Computed values

CuMo8 (space group I4/mmm), ε_[110] = +1%, uniaxial; HSE06 hybrid DFT; V/N: 15.2 Å^3/atom